Simulation summary

Crystal  Space group  Theory  Lowest optical phonon at the zone centre (negative if imaginary) [cm⁻¹]
beta-Sn  I41/amd  PBE+D3(BJ)  44.28